Computed values

- HgZnO$_{2}$ (I$\bar{4}$2d, No. 122), Ag at the Hg position (AgHg), 1 in every 8 substituted: vdW-DF-C09 (remark: doubtful: it includes the strain energy of another functional's geometry) substitution energy E$_{sub}$ 1.3 eV
- BaRh3Ge2 (P6/mmm), La substituting for Ba, 1 in 6: PBEsol substitution energy E$_{sub}$ -1.0 eV
- C14 Laves phase ScTc$_{2}$, Zr at the Sc position (ZrSc), 1 in every 12 substituted: LDA (remark: doubtful: it includes the strain energy of another functional's geometry) substitution energy E$_{sub}$ -0.1 eV
- PbCdSn$_{2}$Te$_{4}$ (P2/m, No. 10), Ga at the Pb position (GaPb), 1 in every 4 substituted: PET-MAD-S 1.6 (machine-learned potential) substitution energy E$_{sub}$ 0.7 eV
- SrAuCuSi$_{2}$ (I$\bar{4}$m2, No. 119), Ni at the Cu position (NiCu), 1 in every 5 substituted: LDA (remark: doubtful: it includes the strain energy of another functional's geometry) substitution energy E$_{sub}$ -0.3 eV
- MgHgZn₂Te₄ (I-4), B atom occupying a Zn lattice site (site 1 of 2), 1 out of 8: r2SCAN (remark: doubtful) substitution energy E$_{sub}$ 3.1 eV
- IrCo$_{5}$Al$_{6}$ (C2/m, No. 12), Cu at the Co position (CuCo) (site 1 of 3), 1 in every 15 substituted: MACE-MPA-0 (machine-learned potential) substitution energy E$_{sub}$ 0.8 eV
- Tl$_{3}$TaS$_{4}$ (I$\bar{4}$3m, No. 217), Nb at the Ta position (NbTa), 1 in every 4 substituted: r2SCAN substitution energy E$_{sub}$ 0.1 eV